compound	symmetry	theory	remark	result
Mn4C2PSe	P-6m2	MACE-MPA-0 (machine-learned potential)	-	elastic constant C44 45.37 GPa; Poisson's ratio (Hill average) 0.282; longitudinal speed of sound in a polycrystal 4.734 km/s; transverse speed of sound in a polycrystal 2.607 km/s; elastic Debye temperature 388.6 K
Cd4ZnSTe4	R3m	Stillinger-Weber (force field)	-	elastic constant C44 19.79 GPa; Poisson's ratio (Hill average) 0.297; longitudinal speed of sound in a polycrystal 3.701 km/s; transverse speed of sound in a polycrystal 1.987 km/s; elastic Debye temperature 210.6 K
Ba2Cd2As2O	I4/mmm	MACE-MPA-0 (machine-learned potential)	-	elastic constant C44 16.77 GPa; Poisson's ratio (Hill average) 0.305; longitudinal speed of sound in a polycrystal 3.487 km/s; transverse speed of sound in a polycrystal 1.848 km/s; elastic Debye temperature 206.8 K
Au4In3Sn2Sb	P3m1	SevenNet-l3i5 (machine-learned potential)	-	elastic constant C44 5.68 GPa; Poisson's ratio (Hill average) 0.454; longitudinal speed of sound in a polycrystal 2.692 km/s; transverse speed of sound in a polycrystal 0.782 km/s; elastic Debye temperature 90.95 K
PtPd2Te3Se3	P3m1	MACE-MPA-0 (machine-learned potential)	-	elastic constant C44 14.65 GPa; Poisson's ratio (Hill average) 0.331; longitudinal speed of sound in a polycrystal 3.077 km/s; transverse speed of sound in a polycrystal 1.546 km/s; elastic Debye temperature 180.7 K
Mn2AlPt	P4/mmm	HISS	not the ground state	elastic constant C44 86.30 GPa; largest spin moment on one atom 4.266 μB
TiAg2Al	Fm-3m	SOGGA	-	elastic constant C44 87.41 GPa; Poisson's ratio (Hill average) 0.379
Ti6FeGa2	P-62m	MACE-MPA-0 (machine-learned potential)	-	elastic constant C44 63.66 GPa; Poisson's ratio (Hill average) 0.309; longitudinal speed of sound in a polycrystal 5.580 km/s; transverse speed of sound in a polycrystal 2.936 km/s; elastic Debye temperature 389.1 K
SnGeO4	I4_1/amd	rigid-ion Morse (force field)	-	elastic constant C44 59.57 GPa; Poisson's ratio (Hill average) 0.364; longitudinal speed of sound in a polycrystal 6.756 km/s; transverse speed of sound in a polycrystal 3.122 km/s; elastic Debye temperature 461.4 K
Co2CuAl	P4/mmm	MACE-MPA-0 (machine-learned potential)	-	elastic constant C44 122.5 GPa; Poisson's ratio (Hill average) 0.310; longitudinal speed of sound in a polycrystal 5.751 km/s; transverse speed of sound in a polycrystal 3.016 km/s; elastic Debye temperature 444.6 K
MgAg2SnSe4	I-42m	PET-OMat-S (machine-learned potential)	-	elastic constant C44 19.31 GPa; Poisson's ratio (Hill average) 0.359; longitudinal speed of sound in a polycrystal 3.528 km/s; transverse speed of sound in a polycrystal 1.653 km/s; elastic Debye temperature 182.1 K
WTa6	I4/mmm	EAM (force field)	-	elastic constant C44 92.62 GPa; Poisson's ratio (Hill average) 0.335; longitudinal speed of sound in a polycrystal 4.221 km/s; transverse speed of sound in a polycrystal 2.100 km/s; elastic Debye temperature 269.6 K
GaAl2As3	P3m1	PET-OMat-S (machine-learned potential)	-	elastic constant C44 33.62 GPa; Poisson's ratio (Hill average) 0.244; Vickers hardness (empirical estimate) 5.978 GPa; longitudinal speed of sound in a polycrystal 5.354 km/s; transverse speed of sound in a polycrystal 3.115 km/s; elastic Debye temperature 358.5 K
Cd2Hf7O16	R-3	SevenNet-0 (machine-learned potential)	-	elastic constant C44 71.37 GPa; Poisson's ratio (Hill average) 0.335; longitudinal speed of sound in a polycrystal 5.363 km/s; transverse speed of sound in a polycrystal 2.674 km/s; elastic Debye temperature 385.6 K
AgCu8In3	R3m	PET-OMat-S (machine-learned potential)	-	elastic constant C44 36.92 GPa; Poisson's ratio (Hill average) 0.330; longitudinal speed of sound in a polycrystal 4.188 km/s; transverse speed of sound in a polycrystal 2.112 km/s; elastic Debye temperature 286.9 K
MgY2	I4/mmm	SevenNet-0 (machine-learned potential)	-	elastic constant C44 11.31 GPa; Poisson's ratio (Hill average) 0.409; longitudinal speed of sound in a polycrystal 3.703 km/s; transverse speed of sound in a polycrystal 1.453 km/s; elastic Debye temperature 159.0 K